monoclinic hafnium oxide, La–Li complex (La_{Hf}–Li_{i}), charge +2, spin 1, about C1 symmetry, nucleus: Hf with 7 O at 2.04 to 2.20 Å and 1 Li at 2.51 Å, 2.08 Å from the atom with the most spin | HSE06 (remark: the isotropic part lacks core polarization) | ¹⁷⁷Hf A-tensor eigenvalue of smallest magnitude -10.9 MHz | hafnium-177 hyperfine interaction tensor eigenvalue with the middle absolute value -11.8 MHz | principal component of A(¹⁷⁷Hf) with the largest absolute value -12.4 MHz